Calculated properties

At the r2SCAN level, the (001) surface of C6Te2F12 (space group P21/c) shows a specific surface energy of 0.03 J/m2. At the r2SCAN+rVV10 level, a (0001)-oriented surface of RuScGe (space group P-62m) shows a specific surface energy of 2.27 J/m2.